According to r2SCAN, the (0001) surface of Ti2MoSi2N6 (P63/mmc) has an electron work function of 4.86 eV.